{"formula": "β-Si₃N₄", "sg": "P6₃/m, #176", "case": "Au interstitial, charge -2, spin 1/2, about Cs symmetry, nucleus: Si with 4 N at 1.69 to 1.75 Å, 3.17 Å from the atom with the most spin, mean of 2 alike", "xc": "DD-PBE0 on HSE06 geometries", "remark": "this charge is never the stable one", "net unpaired spin inside the atomic Voronoi polyhedron [electrons]": 0.014}
{"formula": "zinc blende Si₀.₅Ge₀.₅", "case": "N on the Si site, an ordered alloy, charge 0, spin 1/2, about Td symmetry, nucleus: Ge with 4 Si at 2.40 Å, 5.71 Å from the atom with the most spin, mean of 12 alike", "xc": "DFT-HSE06", "net unpaired spin inside the atomic Voronoi polyhedron [electrons]": 0.000}
{"formula": "diamond cubic Si", "sg": "Fd3̄m, #227", "case": "Ta interstitial, charge 0, spin 1/2, about C3v symmetry, nucleus: Si with 4 Si at 2.36 Å, 5.93 Å from the atom with the most spin, mean of 3 alike", "xc": "PBEsol on HSE06 geometries", "remark": "sensitive to the k-mesh", "net unpaired spin inside the atomic Voronoi polyhedron [electrons]": 0.007}
{"formula": "alpha-quartz SiO₂", "case": "complex formed by Ga on the Si site and the H interstitial, charge +1, spin 1/2, about C1 symmetry, nucleus: Si with 4 O at 1.60 to 1.64 Å, 3.86 Å from the atom with the most spin", "xc": "DFT-HSE06", "remark": "HSE06, which gave the structure, may spread the hole too far", "net unpaired spin inside the atomic Voronoi polyhedron [electrons]": -0.001, "Np↑ − Np↓ in the atom's PAW sphere [electrons]": -0.001, "d-orbital spin population in the atom's PAW sphere [electrons]": 0.001}
{"formula": "sinoite (Si₂N₂O)", "case": "complex formed by Al on the Si site and a vacancy on the N sublattice, charge +1, spin 1/2, about C1 symmetry, nucleus: Si with 1 O at 1.62 Å and 3 N at 1.71 to 1.75 Å, 2.89 Å from the atom with the most spin", "xc": "PBEsol on HSE06 geometries", "remark": "this charge is never the stable one; not fully relaxed", "net unpaired spin inside the atomic Voronoi polyhedron [electrons]": 0.006}
{"formula": "monoclinic ZrO₂", "case": "complex formed by N on the O site and the H interstitial, charge +1, spin 1/2, on the O site with 3 Zr at a mean 2.09 Å, about C1 symmetry, nucleus: Zr with 6 O at 2.10 to 2.22 Å, 1 N at 2.22 Å and 1 H at 2.38 Å, 2.22 Å from the atom with the most spin", "xc": "r²SCAN on HSE06 geometries", "remark": "this charge is never the stable one", "net unpaired spin inside the atomic Voronoi polyhedron [electrons]": -0.005}
{"formula": "monoclinic HfO₂", "case": "Mo on the Hf site, charge -1, spin 3/2, about C1 symmetry, nucleus: Hf with 7 O at 2.05 to 2.24 Å, 3.16 Å from the atom with the most spin", "xc": "PBEsol on HSE06 geometries", "net unpaired spin inside the atomic Voronoi polyhedron [electrons]": 0.008}
{"formula": "zinc-blende GaAs", "sg": "F-43m", "case": "P on Ga's site, charge +1, spin 1/2, about C3v symmetry, nucleus: Ga with 4 As at 2.45 to 2.46 Å, 6.16 Å from the atom with the most spin, mean of 6 alike", "xc": "DD-PBE0 on HSE06 geometries", "net unpaired spin inside the atomic Voronoi polyhedron [electrons]": 0.008}
{"formula": "zinc blende SiC", "case": "carbon–silicon divacancy, 3C polytype, charge -1, spin 1/2, about Cs symmetry, nucleus: C with 3 Si at 1.83 Å, with the most spin", "xc": "r²SCAN on HSE06 geometries", "net unpaired spin inside the atomic Voronoi polyhedron [electrons]": 0.642}
{"formula": "β-Ga₂O₃", "sg": "C2/m, #12", "case": "Mg on the Ga site, charge +1, spin 1, on the Ga site with 6 O at a mean 2.00 Å, about C1 symmetry, nucleus: Ga with 4 O at 1.82 to 1.90 Å, 4.3 Å from the atom with the most spin, mean of 2 alike", "xc": "DD-PBE0 on HSE06 geometries", "net unpaired spin inside the atomic Voronoi polyhedron [electrons]": -0.004}
{"formula": "ZnGaInO₄", "sg": "P2/m, #10", "case": "Os on the Ga site, Ga and Zn ordered in rows, charge +2, spin 1/2, about Cs symmetry, nucleus: Os with 5 O at 1.82 to 2.06 Å, part of the defect and with the most spin", "xc": "r²SCAN on HSE06 geometries", "net unpaired spin inside the atomic Voronoi polyhedron [electrons]": 0.644}
{"formula": "bixbyite In₂O₃", "sg": "Ia3̄, #206", "case": "Cr on the In site, charge 0, spin 3/2, on the In site with 6 O at a mean 2.18 Å, about S6 symmetry, nucleus: Cr with 6 O at 2.05 Å, part of the defect and with the most spin", "xc": "PBEsol on HSE06 geometries", "net unpaired spin inside the atomic Voronoi polyhedron [electrons]": 2.726}
{"formula": "α-Al₂O₃", "sg": "R3̄c, #167", "case": "As on the Al site, charge -3, spin 1/2, about C1 symmetry, nucleus: As with 2 O at 1.99 to 2.01 Å, part of the defect and with the most spin", "xc": "DFT-HSE06", "remark": "this charge is never the stable one", "net unpaired spin inside the atomic Voronoi polyhedron [electrons]": 0.529, "Ns↑ − Ns↓ in the atom's PAW sphere [electrons]": 0.002, "Np↑ − Np↓ in the atom's PAW sphere [electrons]": 0.339, "d-orbital spin population in the atom's PAW sphere [electrons]": 0.012}
{"formula": "hafnon (HfSiO₄)", "case": "complex formed by N on the O site and the H interstitial, charge -1, spin 1/2, about C1 symmetry, nucleus: Si with 4 O at 1.61 to 1.63 Å, 3.68 Å from the atom with the most spin", "xc": "DD-PBE0 on HSE06 geometries", "remark": "this charge is never the stable one", "net unpaired spin inside the atomic Voronoi polyhedron [electrons]": 0.009}
{"formula": "cubic GaP", "case": "native Ga interstitial, charge +2, spin 1/2, about Td symmetry, nucleus: Ga with 4 P at 2.41 Å and 6 Ga at 2.87 Å, part of the defect and with the most spin", "xc": "r²SCAN on HSE06 geometries", "net unpaired spin inside the atomic Voronoi polyhedron [electrons]": 0.216}
{"formula": "ordered Hf₀.₅Zr₀.₅O₂", "sg": "Pc, #7", "case": "complex formed by Al on the Hf site and a vacancy on the O sublattice, polar orthorhombic phase, Hf and Zr in alternate (001) planes, charge 0, spin 1/2, on the O site with 2 Hf and 2 Zr at a mean 2.19 Å, about C1 symmetry, nucleus: Hf with 7 O at 2.07 to 2.25 Å, 3.77 Å from the atom with the most spin", "xc": "r²SCAN on HSE06 geometries", "net unpaired spin inside the atomic Voronoi polyhedron [electrons]": 0.005}
{"formula": "rutile SnO2", "sg": "P42/mnm", "case": "Ga on Sn's site, charge 0, spin 1/2, about C2v symmetry, nucleus: Sn with 6 O at 2.05 to 2.09 Å, 4.75 Å from the atom with the most spin", "xc": "r²SCAN on HSE06 geometries", "net unpaired spin inside the atomic Voronoi polyhedron [electrons]": -0.001}